Computed values

- BP(110)/ZnTe(110): r2SCAN+rVV10 work of separation W_sep 0.723 J m⁻², shortest nearest-neighbour distance across the interface 2.33 Å, dipole-induced potential shift at the interface 0.824 eV
- SnTe(100)/PbSe(100) heterostructure: r2SCAN+rVV10 with HSE06 band edges valence band offset of the film with respect to the substrate 0.744 eV, conduction band offset of the film with respect to the substrate 0.687 eV